{"compound": "Al3B2P3Sb2", "space_group": "R3m", "system": "under 4 GPa pressure", "method": "PET-OMAD-S (machine-learned potential)", "average volume per atom [Å3/atom]": 18.6}
{"compound": "rock-salt SnSb", "space_group": "Fm-3m", "system": "ε_[001] = +0.5%, uniaxial", "method": "MACE-MPA-0 (machine-learned potential)", "remark": "without LO-TO splitting", "maximum zone-center phonon frequency (no LO-TO splitting) [cm-1]": 57}
{"compound": "pyrargyrite Ag3SbS3", "system": "under biaxial strain of -2.4% in the (0001) plane, other dimensions fixed", "method": "PW91", "remark": "doubtful: the gap is so narrow that the bands may be inverted", "m_h* (harmonic average over directions) [m_0]": 0.399}
{"compound": "WMoS2Se2", "space_group": "Pm", "method": "GFN1-xTB (tight binding)", "remark": "without LO-TO splitting", "maximum zone-center phonon frequency (no LO-TO splitting) [cm-1]": 426}